Simulation summary

CsNO$_{3}$ (space group No. 59) was studied in r2SCAN, where its mean Bader charge (Cs) equals 0.92 e, its mean Bader charge (N) equals 0.87 e and its mean Bader charge (O) equals -0.60 e. Within r2SCAN, GaScBa$_{2}$O$_{5}$ (space group No. 74) is found to have a mean Bader charge (Ba) of 1.55 e, a mean Bader charge (Sc) of 2.08 e, a mean Bader charge (Ga) of 1.87 e and a mean Bader charge (O) of -1.41 e. SnIr$_{4}$Y$_{5}$ (space group No. 123) was studied in r2SCAN, where its mean Bader charge (Y) equals 1.66 e, its mean Bader charge (Ir) equals -1.79 e and its mean Bader charge (Sn) equals -1.14 e. Within r2SCAN, Ti$_{2}$MnLi$_{2}$S$_{6}$ (space group No. 12) is found to have a mean Bader charge (Li) of 0.90 e, a mean Bader charge (Mn) of 1.30 e, a mean Bader charge (Ti) of 1.89 e and a mean Bader charge (S) of -1.15 e. Cu$_{2}$PdMg$_{3}$ (space group No. 123) was studied in r2SCAN, where its mean Bader charge (Mg) equals 1.56 e, its mean Bader charge (Pd) equals -1.73 e and its mean Bader charge (Cu) equals -1.48 e. Sr6RhPd2 (space group P21/c) was studied in r2SCAN, where its mean Bader charge (Sr) equals 1.05 e, its mean Bader charge (Rh) equals -2.19 e and its mean Bader charge (Pd) equals -2.06 e. Within r2SCAN, YMgRhCu (space group F-43m) is found to have a mean Bader charge (Y) of 1.60 e, a mean Bader charge (Mg) of 1.53 e, a mean Bader charge (Rh) of -2.05 e and a mean Bader charge (Cu) of -1.08 e. Within r2SCAN, La2Ni3Si6 (space group Cmmm) is found to have a mean Bader charge (La) of 1.46 e, a mean Bader charge (Ni) of -0.72 e and a mean Bader charge (Si) of -0.13 e. In$_{2}$Cu$_{4}$TiMg (space group No. 123) was studied in r2SCAN, where its mean Bader charge (Mg) equals 1.60 e, its mean Bader charge (Ti) equals 1.29 e, its mean Bader charge (Cu) equals -0.67 e and its mean Bader charge (In) equals -0.10 e. TlLi$_{2}$NaCl$_{6}$ (space group No. 146) was studied in r2SCAN, where its mean Bader charge (Na) equals 0.89 e, its mean Bader charge (Li) equals 0.92 e, its mean Bader charge (Tl) equals 1.41 e and its mean Bader charge (Cl) equals -0.69 e. C$_{22}$H$_{8}$F$_{8}$ (space group No. 2) was studied in r2SCAN+rVV10, where its mean Bader charge (C) equals 0.22 e, its mean Bader charge (H) equals 0.07 e and its mean Bader charge (F) equals -0.67 e. Within r2SCAN, Zn$_{5}$PtIr (space group No. 123) is found to have a mean Bader charge (Ir) of -1.15 e, a mean Bader charge (Pt) of -1.06 e and a mean Bader charge (Zn) of 0.44 e.